Simulation summary

K2Na4Mn3O6 (space group C2/c) was studied in PBE+U, where its total magnetic moment per atom equals 0.00 Bohr magnetons per atom.
Within PBEsol, CFTSe (Cu2FeSnSe4) (space group I-42m, No. 121) (-1% uniaxial strain along [110]) is found to have a total magnetic moment per atom of 0.45 Bohr magnetons per atom.
Within PBE, Mg2FeCuSb2 (space group Pnma, No. 62) is found to have a total magnetic moment per atom of 0.00 Bohr magnetons per atom.
RuFe2Ni (space group P4/mmm) (at 15 GPa) was studied in PBE, where its total magnetic moment per atom equals 1.26 Bohr magnetons per atom.
WCrN2 (space group P-3m1, No. 164) (on the lattice of WMoN2) was studied in PBE, where its total magnetic moment per atom equals 0.38 Bohr magnetons per atom.
Within PBEsol, RbCuVN2 (space group P-4m2) (on the lattice of KCuVN2) is found to have a total magnetic moment per atom of 0.17 Bohr magnetons per atom.
Cs2CuF4 (space group I4/mmm) (on the lattice of Cs2AgF4) was studied in PBE (remark: doubtful: the cells may be in different spin or electronic states, so their differences needn't come from the stated change), where its total magnetic moment per atom equals 0.14 Bohr magnetons per atom.
MnNbS4 (space group P-6m2, No. 187) was studied in PBE+D3(BJ) (remark: not the ground state), where its total magnetic moment per atom equals 0.18 Bohr magnetons per atom.
A sheet of Sn2VS4Se2 was studied in PBE, where its total magnetic moment per atom equals 0.11 Bohr magnetons per atom.
Mn2ZrTiO6 (space group R3, No. 146) (+1.5% uniaxial strain along [1-100], other dimensions held) was studied in PBE+U, where its total magnetic moment per atom equals 0.00 Bohr magnetons per atom.
Within r2SCAN, V2PBr (space group Amm2, No. 38) (at 10 GPa) is found to have a total magnetic moment per atom of 0.01 Bohr magnetons per atom.
Within WC, Mo2CoNiSi2 (space group R-3m, No. 166) is found to have a total magnetic moment per atom of 0.30 Bohr magnetons per atom.
Within PBEsol, Mn2SnTiO6 (space group R3, No. 146) is found to have a total magnetic moment per atom of 0.00 Bohr magnetons per atom.
SrMn2P2 (space group P-3m1, No. 164) was studied in PBEsol, where its total magnetic moment per atom equals 0.70 Bohr magnetons per atom.
Within PBEsol, IrV2RuO6 (space group R3, No. 146) is found to have a total magnetic moment per atom of 0.30 Bohr magnetons per atom.
CoAu2InSb (space group P3m1, No. 156) was studied in WC, where its total magnetic moment per atom equals 0.31 Bohr magnetons per atom.